{"compound": "monoclinic ZrO2", "space_group": "P21/c", "system": "Mn on Zr's site", "method": "r2SCAN meta-GGA", "Bader charge on Mn for defect charge state q = +2 [e]": 2.07, "Bader charge on Mn for defect charge state q = +1 [e]": 2.03, "Bader charge on Mn for defect charge state q = 0 [e]": 2.00, "Bader charge on Mn for defect charge state q = -1 [e]": 1.84, "Bader charge on Mn for defect charge state q = -2 [e]": 1.55}
{"compound": "Ag on B's site in free-standing monolayer h-BN", "method": "r2SCAN+rVV10", "remark": "such values missed their lab check", "(0/1−) defect level above the top of the valence band [eV]": 2.81, "(0/-1) charge transition level relative to the vacuum level [eV]": -3.24, "(1−/2−) defect level above the top of the valence band [eV]": 5.33, "(-1/-2) charge transition level relative to the vacuum level [eV]": -0.71}